When trigonal ordered Ge0.875Si0.125 (space group P3m1) is calculated with PET-MAD-S 1.6 (machine-learned potential), the energy of formation is 0.01 eV per atom.
We ran PBE+D3(BJ) on monoclinic TaNbO2S2 (space group Cm) (+2.4% biaxial strain in the (100) plane) and found that its longest distance from Ta to its first shell of neighbours is 2.146 Å and its strain normal to the (100) plane is -1.195 %.